Calculated properties

When CrPdAu6 in P4/mmm is calculated with DFT-r2SCAN, the K0 is 148 GPa.
We ran r2SCAN+rVV10 on La4SiTeSe2 in P2/m and found that its K0 is 66 GPa.